compound; case; theory; remark; result
aqueous Zn-Te scission with HF as the etching species (Zn(OH)(H2O)2-TeH cluster for ZnTe); 3 additional explicit water molecules, 1 M etchant, pathway in which the metal first binds the incoming group; ωB97M-V/SMD//B3LYP-D4; "this method missed its lab check; a structure keeps a stray imaginary mode; the metal has fewer neighbors than in many solids, so may react far more easily than its film; the metal may hold too few waters; ωB97M-V's barriers on metals are below measured ones"; "in vacuo electronic energy contribution to the free energy of activation at 25 °C 71.2 kJ/mol; solvation part of ΔG_act (continuum model, T = 25 °C) -25.9 kJ/mol; ΔZPE term of the free-energy barrier ΔG‡ at 25 °C -1.8 kJ/mol; thermal enthalpy term ΔH‡_therm of the Gibbs energy of activation at 25 °C -0.3 kJ/mol; entropy correction (-TΔS) to the Gibbs activation energy at 25 °C 0.8 kJ/mol"
the aqueous cleavage of the Si-O bond of SiF2-O in the ring SiF2O(SiH2O) (a cluster model of strained SiO2) by F⁻; 3 further explicit waters, etchant at 1 mol/L, associative path; ωB97M-V/SMD//B3LYP-D4; "this method missed its lab check; rough, as its top isn't a saddle"; "in vacuo electronic energy contribution to the free energy of activation at 25 °C -22.8 kJ/mol; solvation part of ΔG_act (continuum model, T = 25 °C) -1.2 kJ/mol; ΔZPE term of the free-energy barrier ΔG‡ at 25 °C 5.5 kJ/mol; thermal enthalpy term ΔH‡_therm of the Gibbs energy of activation at 25 °C 0.9 kJ/mol"
Y–O bond cleavage in the yttrium silicate cluster model Y(OH)2(H2O)–OSi(OH)3 by aqueous H2O2 with the reagent's O–O bond left intact; 3 additional explicit water molecules, 1 M etchant, pathway in which the metal first binds the incoming group; ωB97M-V/SMD//B3LYP-D4; "this method missed its lab check; the metal has fewer neighbors than in many solids, so may react far more easily than its film; the metal may hold too few waters; ωB97M-V's barriers on metals are below measured ones; forms with a further bridge, which can be much lower, were left out"; "in vacuo electronic energy contribution to the free energy of activation at 25 °C 63.6 kJ/mol; solvation part of ΔG_act (continuum model, T = 25 °C) -28.1 kJ/mol; ΔZPE term of the free-energy barrier ΔG‡ at 25 °C -3.1 kJ/mol; thermal enthalpy term ΔH‡_therm of the Gibbs energy of activation at 25 °C -1.9 kJ/mol; entropy correction (-TΔS) to the Gibbs activation energy at 25 °C 4.3 kJ/mol"